Simulation summary

| Formula | Space group | Theory | Remark | Result |
|---|---|---|---|---|
| Hg5Se4Te | R3m | PET-OMat-S (machine-learned potential) | without LO-TO splitting | highest-frequency Γ mode without LO–TO splitting 160 cm^-1 |
| KLaAg2I6 | R3 | GW (G0W0@r²SCAN) | - | theoretical energy gap 3.76 eV |